Calculated properties

Within HSE06, a complex of one nitrogen vacancy and 2 hydrogen atoms near the interface of Al₂O₃ on GaN(0001) (1.5 Å inside GaN from interface 1, Al₂O₃/GaN on the (0001) Ga face) (remark: one site in one model; this method missed its lab check) is found to have an E(+1/-1) − EV, with EV of GaN of 2.89 eV.
Within HSE06, the nitrogen vacancy with an added hydrogen atom near the interface of HfO₂ deposited on GaN(0001) (1.5 Å inside GaN from interface 1, HfO₂/GaN on the (0001) Ga face) (remark: one site in one model; one charge is only metastable; includes a wider rearrangement of the stack; its depth differs with its charge; this method missed its lab check) is found to have an E(0/-1) − EV, with EV of GaN of 3.43 eV and an E(0/-2) − EV, with EV of GaN of 3.30 eV.
Within HSE06, interstitial H near the interface of Al2SiO5 on GaN(0001) (2.8 Å into the amorphous Al2SiO5 from interface 2, the N face, (000-1), of GaN against Al2SiO5, bonded to 1 O at charge +1, bonded to 1 Al at charge -1) (remark: one site in one model; its depth differs with its charge; this method missed its lab check) is found to have an E(+1/-1) − EV, with EV of GaN of 2.80 eV, a (+1/-1) charge transition level below the CBM of GaN of 0.41 eV, a +1/-1 CTL referenced to the VBM of amorphous Al₂SiO₅ of 3.71 eV and an Ec − E(+1/-1), amorphous Al₂SiO₅ of 2.00 eV.
a Ga dangling bond with N_3 back-bonding and an added Cl, near the SiO₂-on-GaN(1-100) interface (z = 0.6 Å into GaN, with z = 0 at interface 1) was studied in TASK (remark: one site in one model; one charge is only metastable; a lower structure may be missing; the same calculation in HSE06 missed its lab check), where its E(+1/0) − EV, with EV of GaN equals -0.42 eV.